Computed values

Task: estimate the HSE06 result for Sc on the Ga site (Sc<sub>Ga</sub>) in α-Ga<sub>2</sub>O<sub>3</sub>.
Answer: nearest-neighbour distance d<sub>NN</sub> of Sc (neighbour: O), charge 0 2.00 Å and displacement of Sc from the lattice site in charge state 0 0.04 Å